With r²SCAN+rVV10, we obtain for tetragonal ZrNBr [#123] a formation energy from the elements of -0.70 eV/atom.

With DFT (r2SCAN), we obtain for cubic PdH [#225] a formation energy from the elements of -0.06 eV/atom.

Calculations on monoclinic CaGeP$_{2}$S$_{6}$ [#4] with r²SCAN+rVV10 yield a formation energy from the elements of -0.76 eV/atom.

Calculations on orthorhombic HgRb$_{2}$Te$_{2}$ [#72] with DFT (r2SCAN) yield a formation energy from the elements of -0.92 eV/atom.